We ran ωB97M-V//ωB97X-D3(BJ) on electron-impact ion-pair formation from gas-phase WSCl₃ giving WSCl₂⁺ and Cl⁻ (remark: not checked against measurements) and found that its thermochemical threshold Eth(0 K) is 8.54 eV.

We ran r2SCAN-D4//ωB97X-D3(BJ) on the gas-phase ion-pair formation e⁻ + Mo(CO)(CNMe) → Mo(CO)⁺ + CNMe⁻ (as loosely held pieces) + e⁻ (CNMe: methyl isocyanide) (remark: not checked against measurements; a ground state's spin is unsure) and found that its thermochemical threshold Eth(0 K) is 8.71 eV.

When the gas-phase dissociative electron attachment e⁻ + ZnH(OiPr) → Zn(OiPr) + H⁻ is calculated with CCSD(T)//ωB97X-D3(BJ) (remark: not checked against measurements), the thermochemical threshold Eth(0 K) is 2.73 eV.

When the gas-phase ion-pair formation e⁻ + MoO2(OH)2 → MoO2(OH)⁺ + OH⁻ + e⁻ is calculated with B2GP-PLYP-D3(BJ)//ωB97X-D3(BJ) (remark: not checked against measurements), the thermochemical threshold Eth(0 K) is 11.66 eV.

We ran PBE0-D3(BJ)//ωB97X-D3(BJ) on dissociative electron attachment to gas-phase SnF₂(OH) yielding F⁻ and SnF(OH) (remark: not checked against measurements) and found that its thermochemical threshold Eth(0 K) is -0.54 eV.

When the H₂CN⁻ + H fragmentation pathway of electron attachment to an isolated CH₂=NH molecule (parent molecule: methanimine) is calculated with ωB97M-V//ωB97X-D3(BJ) (remark: not checked against measurements), the thermochemical threshold Eth(0 K) is 3.20 eV.

When the gas-phase dissociative ionization e⁻ + P(NMe2)2 → P(NMe2)⁺ + NMe2 + 2 e⁻ is calculated with B2GP-PLYP-D3(BJ)//ωB97X-D3(BJ) (remark: not checked against measurements), the thermochemical threshold Eth(0 K) is 9.53 eV.

When the gas-phase dissociative ionization e⁻ + WF5(OEt) → WF5 + OEt⁺ (rearranged) + 2 e⁻ is calculated with r2SCAN-D4//ωB97X-D3(BJ) (remark: not checked against measurements), the thermochemical threshold Eth(0 K) is 10.52 eV.

We ran r2SCAN-D4//ωB97X-D3(BJ) on the gas-phase dissociative ionization e⁻ + IrMe(CO)4 → IrMe(CO)3⁺ + CO + 2 e⁻ (remark: not checked against measurements) and found that its thermochemical threshold Eth(0 K) is 9.76 eV.

When the gas-phase ion-pair formation e⁻ + SnMe3(OSiH3) → SnMe2(OSiH3)⁺ + CH3⁻ + e⁻ is calculated with B2GP-PLYP-D3(BJ)//ωB97X-D3(BJ) (remark: not checked against measurements), the thermochemical threshold Eth(0 K) is 9.61 eV.

When the gas-phase dissociative electron attachment e⁻ + TiH(NHMe)3 → TiH(NHMe)2 + NHMe⁻ is calculated with PBE0-D3(BJ)//ωB97X-D3(BJ) (remark: not checked against measurements), the thermochemical threshold Eth(0 K) is 3.23 eV.

We ran r2SCAN-D4//ωB97X-D3(BJ) on the gas-phase ion-pair formation e⁻ + SnCl3(StBu) → SnCl3⁻ + StBu⁺ (rearranged) + e⁻ (remark: not checked against measurements) and found that its thermochemical threshold Eth(0 K) is 4.95 eV.

When the gas-phase dissociative ionization e⁻ + Zr(NH2)(NMe2)2 → Zr(NH2)(NMe2)⁺ + NMe2 + 2 e⁻ is calculated with r2SCAN-D4//ωB97X-D3(BJ) (remark: not checked against measurements), the thermochemical threshold Eth(0 K) is 9.43 eV.

We ran PBE0-D3(BJ)//ωB97X-D3(BJ) on the gas-phase ion-pair formation e⁻ + InH3(C2H4) → InH3⁻ + C2H4⁺ + e⁻ (remark: not checked against measurements) and found that its thermochemical threshold Eth(0 K) is 9.98 eV.

We ran PBE0-D3(BJ)//ωB97X-D3(BJ) on the gas-phase dissociative ionization e⁻ + FeCpEt(CO) → FeCpEt + CO⁺ + 2 e⁻ (remark: not checked against measurements; a ground state's spin is unsure) and found that its thermochemical threshold Eth(0 K) is 14.70 eV.

We ran r2SCAN-D4//ωB97X-D3(BJ) on the gas-phase dissociative electron attachment e⁻ + RhMe(CO)2 → RhMe(CO)⁻ + CO (remark: not checked against measurements) and found that its thermochemical threshold Eth(0 K) is 0.46 eV.